Calculated properties

Task: estimate the RPBE result for a (314̄3) twin in hexagonal close-packed ruthenium (remark: not checked against measurements).
Answer: work of separation 3.96 J/m²

Q: What does r²SCAN give for the Σ59 (7-13)[11-2] symmetric tilt grain boundary in rock-salt MgO (remark: not checked against measurements)?
A: The work of separation is 1.76 J/m².

Q: What does PBEsol give for the Σ25 (430)[001] symmetric tilt grain boundary in CsCl-type RuAl (remark: not checked against measurements; may depend on the cell's size)?
A: The work of separation is 3.92 J/m².

Q: What does RPBE give for the Σ21 (111) twist grain boundary in fluorite CoSi2 (remark: not checked against measurements; may include another fault beside the boundary; a lower structure may exist)?
A: The work of separation is 1.76 J/m².

Task: estimate the HSE06 result for the Σ3 [11̄0] asymmetric tilt CSL boundary joining the (110) and (114) planes in diamond-cubic germanium (remark: not checked against measurements; may depend on the cell's size).
Answer: work of separation 1.86 J/m²

Task: estimate the RPBE result for the Σ13(510) symmetric tilt grain boundary about the [001] axis in fcc gold (remark: not checked against measurements).
Answer: work of separation 1.02 J/m²

Q: What does PBEsol give for the Σ19 (331)[1-10] symmetric tilt grain boundary in CsCl-type RhAl (remark: not checked against measurements)?
A: The work of separation is 3.02 J/m².

Task: estimate the PBEsol result for the Σ49 (853)[-111] symmetric tilt grain boundary in bcc W (remark: not checked against measurements).
Answer: work of separation 5.31 J/m²